Calculated properties

According to r²SCAN with HSE06 band edges + a polaron self-interaction correction, Na on Al's site in InAl3P4 (P-43m) (an ordered alloy) (remark: a charge may not be stable) has a zero phonon line (electron capture at charge -1) of 1.22 eV, a relaxation energy (electron capture at charge -1) of 0.27 eV, a mean phonon energy (electron capture at charge -1) of 34 meV, a lower bound on the Huang Rhys factor (electron capture at charge -1) of 8.0, a classical barrier to nonradiative capture (electron capture at charge -1) of 0.83 eV and an emission width at 300 K (electron capture at charge -1) of 0.30 eV. At the transition-state theory on rev-vdW-DF2//r²SCAN+rVV10 level, the reaction O-SiHCl2* + H2O → O-SiHCl(OH)* + HCl (co-reactant's ligand exchange; following O-H* + SiHCl3 → O-SiHCl2* + HCl; the grafted Si is bonded to one O of the surface) on hydroxylated α-cristobalite SiO2(101) with 4.9 single silanols per nm² (1.63 nm² simulation cell) (remark: r2SCAN+rVV10 missed its lab check on barriers) shows a log10 of the rate of crossing the barrier in s⁻¹ (from the gas at 1 Torr, per free site, 100 °C) of 2.1, a log10 of the rate of crossing the barrier in s⁻¹ (from the gas at 1 Torr, per free site, 200 °C) of 2.0, a log10 of the rate of crossing the barrier in s⁻¹ (from the gas at 1 Torr, per free site, 300 °C) of 2.0, a log10 of the rate of crossing the barrier in s⁻¹ (from the gas at 1 Torr, per free site, 400 °C) of 2.0, a log10 of the rate constant of crossing the barrier in s⁻¹ (from the adsorbed state, 100 °C) of 5.5 and a log10 of the rate constant of crossing the barrier in s⁻¹ (from the adsorbed state, 200 °C) of 6.9. According to r²SCAN+rVV10 on rescaled r²SCAN geometries, an interstitial S atom (S_i) in RhSi (No. 62) (ground-state site, S next to 1 Si and 3 Rh, Si displaced from lattice positions, reference S2(g)) (remark: not checked against measurements) has a solution energy (without zero-point energy) of 2.93 eV and a solution energy (with zero-point energy from r2SCAN) of 2.99 eV. At the r2SCAN level, a Zn atom (bonded to 5 O; 3.43 Å from the defect) at an O vacancy holding one H (charge -1; as H on metal; the missing O was bonded to 3 In and 1 Zn; nearest metals In at 2.0 Å, In at 2.0 Å, Zn at 2.3 Å, In at 2.5 Å and In at 3.7 Å) in non-crystalline In–Ga–Zn oxide with [In]:[Ga]:[Zn] = 5:1:3 (remark: such values missed their lab check; a learned potential made the glass; it may ionize in a larger cell; metals trap two of the electrons, and in HSE06 such forms are almost never as stable as charge +1) shows a quadrupole coupling C_Q of ⁶⁷Zn of 12.7 MHz and a field-gradient asymmetry η of 0.34. According to HSE06, an Ag-on-Hf substitution (Ag_Hf) in HfZrO4 (No. 7) (polar orthorhombic phase, Hf and Zr in alternate (001) planes, charge -2, spin 1/2, about C1 symmetry, nucleus: O with 1 Hf at 2.12 Å, 2 Zr at 2.14 to 2.21 Å and 1 Ag at 2.28 Å, 2.28 Å from the atom with the most spin) has a principal ¹⁷O hyperfine value (smallest in size) of -22.9 MHz, a principal ¹⁷O hyperfine value (middle in size) of -23.0 MHz, a principal ¹⁷O hyperfine value (largest in size) of -70.6 MHz and a core-polarization part of the isotropic ¹⁷O hyperfine coupling of 13.1 MHz. According to r2SCAN, Ce on Sc's site in cubic Sc2O3 (Ia-3) (on the 8a site with 6 O neighbours at a mean 2.12 Å) has a unpaired electrons (charge +1) of 0.0, a unpaired electrons (charge 0) of 1 and a local moment on the Ce atom (charge 0, in its PAW sphere) of 0.91 μB. At the HSE06 on r²SCAN geometries level, a Zn atom (neighbours O at 1.95, 1.96 and 1.97 Å; nearest metal Ga at 2.68 Å; 4.86 Å from the defect) at an O vacancy holding one H (charge 0; as H on metal; the missing O was bonded to 1 Ga and 2 Zn; nearest metals Zn at 1.8 Å, Zn at 2.1 Å, Zn at 2.7 Å, Ga at 2.7 Å and Zn at 2.8 Å) in amorphous gallium zinc oxide with an atomic Ga:Zn ratio of 1:5 (remark: a learned potential made the glass; this form is never the stable one in HSE06) shows a net s spin on the atom (in its PAW sphere) of 0.061 electrons, a net p spin on the atom (in its PAW sphere) of 0.054 electrons and a net d spin on the atom (in its PAW sphere) of 0.006 electrons. According to r2SCAN, a Cr-on-Mo substitution (Cr_Mo) in MoSi2 (No. 139) (chemical potentials bounded by the elemental phases or spontaneous vacancy formation, competing compounds not considered) (remark: not checked against measurements; may not be converged with the cell's size) has a solution energy (Mo-rich, Cr from bulk Cr) of 0.90 eV and a solution energy (Si-rich, Cr from bulk Cr) of -0.51 eV. At the r²SCAN+rVV10 level, the reaction SiCl2(g) + H* → SiHCl2* (insertion in a surface bond) at a surface Si atom on H-terminated 2×1 surface of 3C-SiC(001) (1.52 nm² simulation cell) shows a Si-Si distance at the transition state (a bond that the reaction forms) of 2.36 Å, a Si-H distance at the transition state (a bond that the reaction forms) of 1.64 Å, a Si-H distance at the transition state (a bond that the reaction breaks) of 1.86 Å and a lower bound on the transition state's imaginary frequency of 323 cm-1. According to LAK on r²SCAN geometries, an In atom (with a share of the trapped electrons; neighbours O at 2.10, 2.13, 2.18 and 2.47 Å; H at 2.29 Å; nearest metal In at 3.18 Å; 1.85 Å from the defect) at an O vacancy holding one H (charge -1; as H on metal; the missing O was bonded to 4 In; nearest metals In at 1.9 Å, In at 1.9 Å, In at 2.2 Å, In at 2.7 Å and In at 3.9 Å) in non-crystalline In–Ga–Zn oxide with [In]:[Ga]:[Zn] = 4:1:1 (remark: such values missed their lab check, which had only other elements; a learned potential made the glass; it may ionize in a larger cell; metals trap two of the electrons, and in HSE06 such forms are almost never as stable as charge +1) has a quadrupole coupling C_Q of ¹¹⁵In of 258 MHz and a field-gradient asymmetry η of 0.06. According to rev-vdW-DF2, an ordered monolayer of the amine C4H11N (R-NH2 → RNH2*, R = butyl) on bare Al(111) substrate (molecules packed at 4.15 per nm², 2 to a cell) has a number of gauche bonds in the tails of 0 per cell, a mean number of bonds to the surface of 1 per molecule and a mean bond length from the molecule's N to the surface's Al of 2.13 Å. According to HSE06, a Ga dangling bond (backed by three N) near the interface of SiO2 on the polar faces of Al0.25Ga0.75N (0.6 Å into the Al0.25Ga0.75N from interface 1, the metal face, (0001), of Al0.25Ga0.75N against SiO2, total charge 0, reaction: among the atoms of Ga• + HCl, a step that breaks Ga-Cl, Ga-H, Ga-O and Cl-H and forms Al-Cl and O-H) (remark: one path at one site in one model; a more direct path may be much lower; not checked against measurements) has an energy of the transition state relative to the neutral dangling bond alone and HCl in the gas of -0.03 eV. At the HSE06 on r²SCAN geometries level, an O atom (bonded to 1 In, 1 Ga and 1 Zn; 2.94 Å from the defect) at interstitial H (charge -1; as H on metal; nearest metals Zn at 1.7 Å, Zn at 1.7 Å, Zn at 3.1 Å, Zn at 3.1 Å and Zn at 3.3 Å) in non-crystalline In–Ga–Zn oxide with [In]:[Ga]:[Zn] = 1:3:6 (remark: such values missed their lab check; a learned potential made the glass; usually not the lowest form at this charge) shows a quadrupole coupling C_Q of ¹⁷O of 3.74 MHz. At the rev-vdW-DF2 on r²SCAN+rVV10 geometries level, one N2 molecule in amorphous TiO2 network (remark: not checked against measurements; a learned potential made the glass) shows a solution energy at the lowest site (from the free gas, negative if bound, median over 5 cells) of 1.23 eV. According to PBEsol ΔSCF on r²SCAN+rVV10 geometries, a C atom (in C3H9Si; bonded to 3 H and Si; one of 2 alike) of reacted SiMe3Cl (split into C3H9Si (on Cu and O) and Cl (on Cu)) on bare Cu2O (111) substrate (at a coverage of 0.81/nm²) (remark: its lab check passed, but had no case like this; another termination may be more stable; the surface is metastable, as it has a lower form; includes a rearrangement of the slab; other products may be lower) has a core-level C 1s binding energy (from the vacuum level of the adsorbate-free surface, calibrated to one measured line) of 289.19 eV. At the r²SCAN+rVV10//rev-vdW-DF2 level, HMe-amd adsorbed on Al/Ru-terminated RuAl(110) (HMe-amd: N,N'-dimethylacetamidine) (remark: the same calculation in rev-vdW-DF2 missed its lab check on binding energies; the slab's lower magnetic state isn't used) shows a harmonic free energy of adsorption at 10 Pa (200 °C) of -0.72 eV, a harmonic free energy of adsorption at 10 Pa (300 °C) of -0.40 eV and a harmonic free energy of adsorption at 10 Pa (400 °C) of -0.08 eV. According to DD-RSH-CAM, a Se-on-F substitution (Se_F) in alpha-AlF3 (No. 167) (remark: this method missed its lab check) has a lowest stable charge of -1 e. At the r²SCAN+rVV10 level, a free-standing (110) film of 6 cation layers cut from rutile (P42/mnm) SnO2 (2×1 cell, bare, doped with 1 Zn for Sn and 1 O vacancy per 43 Å² cell, dopants in the second cation layer) (remark: this method missed its lab check) shows a segregation energy from the film's middle (negative if favorable) of -0.115 eV per Zn. According to ωB97M-V/SMD//B3LYP-D4, the third saddle point along the reaction path for Si–O bond rupture by H3PO4 in water-solvated SiF3-OSi(OH)3 (cluster model for SiO2) (4 further explicit waters, etchant at 1 mol/L, associative path; at this point: H transfer) has a Si-O Wiberg bond order (bond to the leaving group) of 0.45, an intrinsic atomic orbital charge on the central Si of 1.95 e and an intrinsic atomic orbital charge on the leaving O of -0.92 e. At the binary-encounter-Bethe (BEB) theory on G0W0 levels//ωB97X-D3(BJ) level, gaseous SnCl3(O2CH) (name: trichloro(formato)tin) (remark: not checked against measurements) shows a total electron-impact ionization cross section at 12 eV of 0.00627 Å², a total electron-impact ionization cross section at 15 eV of 1.88 Å², a total electron-impact ionization cross section at 20 eV of 5.88 Å², a total electron-impact ionization cross section at 30 eV of 11.7 Å², a total electron-impact ionization cross section at 50 eV of 16.6 Å² and a total electron-impact ionization cross section at 70 eV of 17.7 Å². At the ωB97X-D3(BJ) level, the product complex of the gas-phase ligand exchange MoOF4 + Zn(C2H5)2 → MoO(C2H5)F3 + Zn(C2H5)F (singlet) shows a Mo-F distance (bond that the reaction breaks) of 2.15 Å, a Mo-F Mayer bond order (bond that the reaction breaks) of 0.40, a Zn-C distance (bond that the reaction breaks) of 3.93 Å, a Zn-C Mayer bond order (bond that the reaction breaks) of 0.00, a Mo-C distance (bond that the reaction forms) of 2.09 Å and a Mo-C Mayer bond order (bond that the reaction forms) of 1.14. According to r²SCAN+rVV10, the reaction Ge-O + CH3OH → Ge-OCH3 + H-O of one molecule with one Ge-O bond in amorphous GeO2 network (Ge–O site (1.77 Å, chosen for a low product energy), reactant complex: attacked Ge bonded to 4 O, leaving O to 2 Ge, angle 111° relative to the bond) (remark: a learned potential made the glass; other bonds change too) has a distance from the attacked Ge to the leaving O of 1.78 Å, a distance from the attacked Ge to the molecule's O of 2.01 Å, a distance from the molecule's O to the transferred H of 0.98 Å and a distance from the leaving O to the transferred H of 2.34 Å. According to HSE06 on r²SCAN geometries, an O atom (bonded to 2 Ga and 1 Zn; 3.09 Å from the defect) at interstitial H (charge -1; as H on metal; nearest metals Zn at 1.6 Å, Ga at 1.9 Å, Ga at 3.0 Å, Ga at 3.1 Å and Ga at 3.2 Å) in non-crystalline In–Ga–Zn oxide with [In]:[Ga]:[Zn] = 1:2:1 (remark: such values missed their lab check; a learned potential made the glass; usually not the lowest form at this charge; the sign means little, as η is near 1) has a quadrupole coupling C_Q of ¹⁷O of 5.25 MHz. At the r2SCAN level, a Ca-on-Y substitution (Ca_Y) in YAG (Y3Al5O12) shows a Bader charge of the Ca atom (defect charge -1) of 1.59 e. According to r²SCAN+rVV10, a surface N atom (bonded to 2 H and Al, and to In of the adsorbate; accepting an H bond from N, donating 2 H bonds to N; 0.1 Å above the adsorbate-free surface's top heavy atom) beside intact adsorbed InMe3 on AlN(10-10) with one NH2 on each surface Al atom and one H on each surface N atom (at a coverage of 1.08/nm²) has a bond length N-H of 1.02 Å, a bond length N-Al of 1.88 Å, a bond length N-In (to the adsorbate) of 2.38 Å, a hydrogen-bond length from H to its acceptor (accepted from N) of 2.40 Å and a shortest hydrogen-bond length from H to its acceptor (donated to N) of 2.33 Å. At the rev-vdW-DF2 level, cyclo[C(CHCH3)CHCHCHCH] adsorbed on Ru/Si-terminated CsCl-type RuSi(110) precovered with 12.3 Si per nm² (periodic surface cell of 0.97 square nanometres) shows a shortest bond from adsorbate C to surface Si of 1.93 Å and a longest C-C bond length within the adsorbate of 1.54 Å. At the HSE06 level, Se on As's site next to a vacancy of Ga in zinc-blende GaAs (F-43m) (in its lowest form at each charge) shows a transition level above valence band (-1/-2) of 0.50 eV, a pressure coefficient of the transition level's height above the valence band (-1/-2) of -10 meV/GPa and a pressure coefficient of the transition level's depth below the conduction band (-1/-2) of 127 meV/GPa. At the PBEsol on r²SCAN+rVV10 geometries level, an MFM capacitor at V = 0 (film: Pca21 Hf0.5Zr0.5O2 (001), both electrodes: V (111)) (monodomain ferroelectric 8 cation layers thick, bcc V strained to be commensurate with it, ordered cation sublattice, sharp interfaces, zero of polarization at cubic fluorite) (remark: the same calculation in HSE06 missed its lab check; an electrode reconstructed) shows an electron barrier (interface that the polarization points away from) of 0.87 eV, an electron barrier (interface that the polarization points toward) of 1.07 eV, a hole barrier (interface that the polarization points away from) of 3.17 eV and a hole barrier (interface that the polarization points toward) of 2.96 eV. According to binary-encounter-Bethe (BEB) theory on G0W0 levels//ωB97X-D3(BJ), gaseous IrH(PF3)2 (name: hydridobis(trifluorophosphine)iridium) (remark: not checked against measurements) has an electron-impact ionization rate coefficient (Maxwellian electrons, kT = 2 eV) of 5.9e-16 m³/s, an electron-impact ionization rate coefficient (Maxwellian electrons, kT = 3 eV) of 4e-15 m³/s, an electron-impact ionization rate coefficient (Maxwellian electrons, kT = 5 eV) of 2.3e-14 m³/s and an electron-impact ionization rate coefficient (Maxwellian electrons, kT = 10 eV) of 1.2e-13 m³/s. At the RPBE on r²SCAN geometries level, vacancy-assisted Sc migration in Pd2Si (No. 189) (replacing palladium, with a palladium-site vacancy as its partner) (remark: the same calculation in r2SCAN missed its lab check) shows an activation energy of diffusion at a fixed vacancy concentration of 0.99 eV. At the PBEsol on rescaled r²SCAN geometries level, a free-standing 0.97 nm diameter [110] nanowire of OsSi (Pm-3m) (24 atoms per repeat, as Os12Si12, 300 K, current along the wire) (remark: not checked against measurements) shows a ballistic conductance of 6.95 G₀, a ballistic conductance per cross-sectional area of 0.735 ×10¹⁵ S/m², a ratio to the bulk's ballistic conductance per area of 1.56 and a ratio to the bulk's conductivity (at the same constant relaxation time) of 0.729. At the r²SCAN+rVV10 level, Ge(100)-(2×1), with one Cl on each dimer atom, after adsorbing 0.8 O per nm² (1.28 nm² cell) (remark: a rebuilt layer, which a real surface needn't reach) shows a number of broken back bonds in the cell of 1.